Computed values

A (010) slab of monoclinic Cs$_2$TlSb (cesium thallium antimonide) (space group P2$_1$/m, monoclinic) (7.1 Å thin film) was studied in r²SCAN, where its ionization potential equals 2.29 eV.

Sb at the S position (SbS) (site 1 of 6) in monoclinic BiAs$_3$S$_6$ (space group P2$_1$/m, monoclinic) (1 in every 24 substituted) was studied in HSE06+D3(BJ) (remark: doubtful: it includes the strain energy of another functional's geometry), where its substitution energy equals 1.06 eV.

Pt at the Ni position (PtNi) (6-fold site) in monoclinic Sr$_2$CaNi$_7$B$_2$ (strontium calcium nickel boride) (space group C2/m, monoclinic) (1 in every 21 substituted) was studied in rev-vdW-DF2, where its density of states within about 0.4 eV of the Fermi level equals 0.375 states/eV per atom.

A (100) slab of orthorhombic SrO$_2$ (strontium oxide) (space group Cmcm, orthorhombic) (7.7 Å thin film) was studied in r²SCAN+D3(BJ), where its surface energy equals 0.53 J/m2.

orthorhombic intermetallic IrCo$_4$Al$_5$ (space group Cmmm, orthorhombic) was studied in PBEsol (remark: without LO-TO splitting), where its highest zone-center phonon equals 420 cm-1.

Na at the Ca position (NaCa) (site 1 of 2) in orthorhombic Ca$_3$MnN$_4$ (calcium manganese nitride) (space group Pmn2$_1$, orthorhombic) (1 in every 12 substituted) was studied in r²SCAN, where its lattice constant a equals 7.592 Å, its lattice constant b equals 6.300 Å, its lattice constant c equals 5.145 Å, its mean distance from the doped site to its 5 nearest neighbours equals 2.577 Å and its change in volume per atom equals -0.385 %.

Within r²SCAN+SOC, Cd at the Mg position (CdMg) in hexagonal intermetallic Mg$_2$Pd$_3$Sn$_3$ (space group P6$_3$/mcm, hexagonal) (1 in every 8 substituted) is found to have a density of states within about 0.4 eV of the Fermi level of 0.317 states/eV per atom.

tetragonal CdGeN$_2$ (space group I$\bar{4}$2d, tetragonal) was studied in r²SCAN+D3(BJ), where its volume equals 12.9 Å³/atom.

monoclinic ScSbSe$_2$Te (space group Cm, monoclinic) was studied in mBEEF, where its electron effective mass equals 0.49 m_e.

Within r²SCAN+SOC, the orthorhombic intermetallic Nb$_6$Mo$_5$Al (001) surface (space group Immm, orthorhombic) (6.8 Å thin film) is found to have a density of states within about 0.2 eV of the Fermi level of 1.051 states/eV per atom.

tetragonal intermetallic BaSn$_3$ (space group I4/mmm, tetragonal) was studied in MACE-MPA-0 (machine-learned potential), where its shear modulus (Hill average) equals 16.73 GPa, its Young's modulus (Hill average) equals 43.23 GPa, its elastic constant C11 equals 62.18 GPa, its elastic constant C12 equals 15.18 GPa, its elastic constant C13 equals 24.72 GPa and its elastic constant C33 equals 58.58 GPa.

Within HSE06, the trigonal intermetallic MgAu$_2$AgAl$_2$ (10$\bar{1}$0) surface (space group P$\bar{3}$m1, trigonal) (11.6 Å thin film) (remark: doubtful) is found to have a density of states within about 0.2 eV of the Fermi level of 0.247 states/eV per atom.

the rhombohedral intermetallic Ca$_4$Zn$_3$Sn (10$\bar{1}$0) surface (space group R$\bar{3}$m, rhombohedral) (6.0 Å thin film) was studied in HSE06, where its density of states within about 0.2 eV of the Fermi level equals 0.390 states/eV per atom.

Within PBEsol, hexagonal intermetallic Cu$_7$Zn$_2$ (space group P$\bar{6}$2m, hexagonal) is found to have a formation energy of -0.02 eV/atom.

Within LDA, tetragonal intermetallic BaSr$_3$CaZn (space group I4/mmm, tetragonal) is found to have a density of states within about 0.4 eV of the Fermi level of 1.050 states/eV per atom and an energy of mixing from Ba4CaZn and Sr4CaZn in the P4/mmm structure of -8.075 meV/atom.

Ti3Sn6S6P2Se10 (space group P1) (close pair) was studied in HSE06+D3(BJ) (remark: doubtful: it includes the strain energy of another functional's geometry), where its interaction energy of the pair (negative for attraction) equals -0.032 eV.